Computed values

Task: estimate the HSE06+D3(BJ) result for Hf3S2Se2Te2 (P3m1) (-1.5% biaxial strain in the (0001) plane).
Answer: calculated energy band gap 0.0 eV

Task: estimate the SevenNet-l3i5 (machine-learned potential) result for SnCdK₂S₄ (C2, #5).
Answer: wavenumber of the lowest-lying optical phonon at the Brillouin zone centre (negative if imaginary) 55.06 cm-1

Task: estimate the DFT-PBEsol result for Al₂Nb₃Ti₃C₄ (P3̄m1, #164).
Answer: formation energy -0.7 eV per atom

Q: What does DFT-HSE06 give for BeCuAuSiSe4 (I-4)?
A: The calculated energy band gap is 1.3 eV.

Q: What does DFT-PBEsol give for AlPt₃ (Fm3̄m, #225) (on the lattice of Cu3Al) (remark: without LO-TO splitting)?
A: The highest phonon wavenumber at q = 0 (without LO–TO splitting) is 360 cm-1.

Task: estimate the DFT-PBEsol result for zinc blende MgTe (+2% uniaxial strain along [110]) (remark: without LO-TO splitting).
Answer: highest phonon wavenumber at q = 0 (without LO–TO splitting) 238 cm-1
As measured, unstrained MgTe (phase not stated) has a zone-centre TO phonon of 235 cm⁻¹ (300 K, Raman spectroscopy).

Q: What does DFT-PBEsol give for Sr₃OSe₂ (P3̄m1, #164)?
A: The formation energy is -2.2 eV per atom.

Q: What does r²SCAN-L give for ordered TaW₀.₅Mo₁.₅ (P4/mmm, #123)?
A: The formation energy is -0.2 eV per atom.

Task: estimate the BLYP result for Pb4SSe2Te (P4/mmm).
Answer: formation energy -0.6 eV per atom

Task: estimate the DFT-r2SCAN result for B₅N₃PAs (Imm2, #44) (+3% biaxial strain in the (100) plane).
Answer: cell volume per atom 9 Å³ per atom

Q: What does DFT-HSE06 give for CoIrNb (P6₃/mmc, #194) (+3.6% uniaxial strain along [11-20])?
A: The cell volume per atom is 14 Å³ per atom.

Task: estimate the SevenNet-0 (machine-learned potential) result for Ti₂CAs (P6₃/mmc, #194).
Answer: formation energy -1.0 eV per atom

Q: What does DD-r²SCANH give for IrPbAgH₆ (P3m1, #156)?
A: The calculated direct gap E_g,dir is 3.500 eV.

Task: estimate the DFT-PBEsol result for Ag₅Ni (Cmmm, #65) (+0.75% biaxial strain in the (001) plane).
Answer: calculated energy band gap 0.0 eV

Task: estimate the DFT-HSE06 result for SrCaAu2Al2 (P-3m1).
Answer: bulk modulus B 53 GPa

Q: What does DFT-HSE06 give for Be₇CdS₅Se₃ (P3m1, #156)?
A: The calculated energy band gap is 2.8 eV.

Q: What does DFT-r2SCAN give for WTi₂Si₂ (P4/mbm, #127)?
A: The lattice parameter a is 6.511 Å, the c is 3.459 Å, the D_calc is 7.604 g/cc and the average nearest-neighbor distance is 2.466 Å.

Q: What does DFT-PBEsol give for Ce2Mn2SiGe (P4mm)?
A: The D_calc is 7.447 g/cc, the average nearest-neighbor distance is 2.528 Å, the mean separation ⟨d⟩ between silicon and its 4 closest neighbors is 2.363 Å and the mean separation ⟨d⟩ between germanium and its 4 closest neighbors is 2.424 Å.

Task: estimate the DFT-r2SCAN result for SrAg4Sb2 (R-3m).
Answer: wavenumber of the lowest-lying optical phonon at the Brillouin zone centre (negative if imaginary) 41.55 cm-1

Q: What does DFT-PBEsol give for Al₂InN₃ (I4̄m2, #119)?
A: The wavenumber of the lowest-lying optical phonon at the Brillouin zone centre (negative if imaginary) is 155.6 cm-1, the mean electronic dielectric constant ε_∞ is 5.658 and the directionally averaged long-wavelength refractive index is 2.379.

Task: estimate the DFT-PBEsol result for TaWCN (Pmn21).
Answer: wavenumber of the lowest-lying optical phonon at the Brillouin zone centre (negative if imaginary) 122.8 cm-1, electron-phonon coupling parameter 0.323 and mean free path of electrons at 300 K 7.814 nm

Q: What does DFT-r2SCAN give for Ba3SrZn2Bi2Sb2 (Pm)?
A: The formation energy is -1.0 eV per atom.

Task: estimate the LAK result for AlW₅ (P4/mmm, #123) (on the lattice of Cr5Al).
Answer: DOS within ~0.2 eV of E_F 0.739 states/eV per atom

Task: estimate the HISS+SOC result for Zr2GaSb3 (P-4m2).
Answer: DOS within ~0.2 eV of E_F 0.279 states/eV per atom

Q: What does mBJ give for MoN2 (P63/mmc) (at 20 GPa)?
A: The calculated direct gap E_g,dir is 1.427 eV.

Task: estimate the DFT-PBEsol result for GeRu2O6 (P-31m) (on the lattice of PbRu2O6) (remark: without LO-TO splitting).
Answer: highest phonon wavenumber at q = 0 (without LO–TO splitting) 573 cm-1

Task: estimate the DFT-HSE06 result for CdAs₂ (I4₁22, #98) (-2.25% uniaxial strain along [110], other dimensions held) (remark: without LO-TO splitting).
Answer: highest phonon wavenumber at q = 0 (without LO–TO splitting) 268 cm-1

Q: What does rev-vdW-DF2 give for ScInS2 (R3m)?
A: The cell volume per atom is 22 Å³ per atom.

Q: What does DFT-HSE06 give for CdMg3O4 (P-4m2) (remark: without LO-TO splitting)?
A: The highest phonon wavenumber at q = 0 (without LO–TO splitting) is 640 cm-1.

Q: What does DFT-r2SCAN give for MgZr₂ScN (P4/mmm, #123) (+2.4% biaxial strain in the (001) plane) (remark: without LO-TO splitting)?
A: The highest phonon wavenumber at q = 0 (without LO–TO splitting) is 536 cm-1.

Task: estimate the DFT-PBEsol result for ordered Ta₀.₇₅Nb₀.₂₅Pd (I4/mmm, #139).
Answer: cell volume per atom 16 Å³ per atom

Task: estimate the PBEsol+D3 result for ordered Mg₀.₆Hg₀.₄Se (I4̄m2, #119).
Answer: calculated direct gap E_g,dir 0.830 eV